formula & system & functional & remark & energy required to break the bond at T = 0 K [eV] \\
\hline
gas-phase dissociation Mn(MeCp)(CO)3 → Mn(CO)3 + MeCp & - & B2GP-PLYP-D3(BJ)//ωB97X-D3(BJ) & not checked against measurements; the double hybrid and the other functionals disagree; spin-contaminated & 6.44 \\
bond scission in a free Ni(NH2) molecule yielding Ni and NH2 & - & r2SCAN-D4//ωB97X-D3(BJ) & not checked against measurements; the double hybrid and the other functionals disagree; an electronic state is unsure & 2.80 \\
the gas-phase dissociation HfCl(NMe2) → HfCl + NMe2 & - & CCSD(T)//ωB97X-D3(BJ) & not checked against measurements; the spin-orbit correction may lower a closed shell slightly too much & 4.18 \\
the gas-phase dissociation H3PO4 → HOPO2OH + H & parent molecule: phosphoric acid & r2SCAN-D4//ωB97X-D3(BJ) & not checked against measurements & 4.40 \\